DFT results

cubic Si₃N₄, +0.75% biaxial strain in the (001) plane
functional: r²SCAN+D3(BJ)
remark: doubtful
hole effective mass (harmonic mean over directions): 0.756 mₑ

CoCl₂, ultrathin sheet, -0.75% uniaxial strain along a shortest lattice vector
functional: PBEsol
⟨dNN⟩: 2.381 angstrom
z_max − z_min of the atomic positions: 2.670 angstrom
min. Co–1NN distance: 2.381 angstrom
maximum first-shell bond length around cobalt: 2.389 angstrom
in-plane strain perpendicular to the loading direction: 0.578 %

NiCo₂Fe₃ (space group P4/mmm, no. 123)
functional: AM05
magnetic moment: 2.03 μ_B/atom

InBAsSb (space group Pmm2, no. 25)
functional: PBEsol
remark: without LO-TO splitting
ω_max(Γ): 641 cm^-1

SnScSe₂I (space group I4̄m2, no. 119)
functional: r²SCAN
average volume per atom: 33.5 Å³/atom

B1 LiCl, +2% biaxial strain in the (001) plane
functional: WC
theoretical bandgap: 6.16 eV
experiment: unstrained LiCl (Fm-3m): band gap 9.33 eV

Nb₂TaN₃ (space group Immm, no. 71), at 6 GPa
functional: r²SCAN+rVV10
density of electronic states g(E) within roughly 0.2 eV on either side of the Fermi level: 0.430 states/eV per atom

Cu2CdSiTe4 (space group I-42m)
functional: PET-OMat-S (machine-learned potential)
formation energy from the elements: -0.18 eV/atom